Simulation summary

The reaction O-H* + SiH(NMe2)3 → O-Si(NMe2)3* + H2 (first ligand exchange) on amorphous SiO2 with 4.1 OH per nm² (1.45 nm² cell) was studied in r2SCAN+rVV10 (remark: one patch of a glass that a learned potential made), where its d(Si–O) of the new bond in the product equals 1.68 Å.